Computed values

- the reaction B2* → 2 B* on Ru(0001): rev-vdW-DF2 (remark: this method missed its lab check) reaction barrier measured from the adsorbed reactant 0.66 eV
- Al(Me-amd)Cl2* → AlCl2* + Me-amd* on Al/Rh-terminated RhAl(110), Me-amd: N,N'-dimethylacetamidinate: rev-vdW-DF2 (remark: this method missed its lab check; the top lies below the separated reactants or products) reaction barrier measured from the adsorbed reactant 0.16 eV, transition-state energy relative to the gas-phase reactant -1.66 eV
- elementary step SiHF* + * → SiF* + H* on Rh(111): r2SCAN+rVV10//rev-vdW-DF2 (remark: the same calculation in rev-vdW-DF2 missed its lab check; the saddle is mainly another motion than the bond's breaking; the slab's lower magnetic state isn't used) reaction barrier measured from the adsorbed reactant 0.00 eV
- Al(CH3)3(a) → Al(CH3)2(a) + CH3(a) at the Al-terminated RuAl(100) surface: optB88-vdW//rev-vdW-DF2 (remark: the same calculation in rev-vdW-DF2 missed its lab check) reaction barrier measured from the adsorbed reactant 0.91 eV, transition-state energy relative to the gas-phase reactant -0.56 eV
- CH3CH2CH3* dissociation into CH3CH2CH2* and H* on the Si-terminated C49-TiSi2(021) surface (a < c < b): r2SCAN+rVV10//rev-vdW-DF2 (remark: the same calculation in rev-vdW-DF2 missed its lab check) reaction barrier measured from the adsorbed reactant 1.49 eV, transition-state energy relative to the gas-phase reactant 1.21 eV
- the reaction C6H6* → CHCHCHCHCHCH* on Cu(111): optB88-vdW//rev-vdW-DF2 (remark: the same calculation in rev-vdW-DF2 missed its lab check) reaction barrier measured from the adsorbed reactant 2.44 eV, transition-state energy relative to the gas-phase reactant 1.76 eV
- CH2C(C)NH2* → CH2CC* + NH2* on the Mo/N-terminated β-Mo2N(001) surface: RPBE//rev-vdW-DF2 (remark: the program warned about an electronic state) reaction barrier measured from the adsorbed reactant 1.04 eV
- elementary step SiHOCH3* + * → SiOCH3* + H* on NbSi2(10-12) with Si termination: optB88-vdW//rev-vdW-DF2 (remark: the same calculation in rev-vdW-DF2 missed its lab check; the surface itself rearranges) reaction barrier measured from the adsorbed reactant 0.19 eV
- Ti(NH2)(HI)I3(a) → Ti(NH2)I3(a) + HI(a), TiN(100), N/Ti termination: r2SCAN+rVV10//rev-vdW-DF2 (remark: the same calculation in rev-vdW-DF2 missed its lab check; a pose with a barely broken bond is lower; the path may rise further; only an estimate, as no saddle converged) reaction barrier measured from the adsorbed reactant 0.01 eV
- the reaction HCHO* → CH2* + O* on Mo(321): RPBE//rev-vdW-DF2 reaction barrier measured from the adsorbed reactant 0.44 eV, transition-state energy relative to the gas-phase reactant -1.32 eV
- MoO(OH)Br2(a) → MoOBr2(a) + OH(a) at the Si-terminated Mo3Si(110) surface: r2SCAN+rVV10//rev-vdW-DF2 (remark: the same calculation in rev-vdW-DF2 missed its lab check) reaction barrier measured from the adsorbed reactant 0.39 eV
- the reaction CCCCC* → CCC* + C2* on Ir(111): RPBE//rev-vdW-DF2 reaction barrier measured from the adsorbed reactant 1.74 eV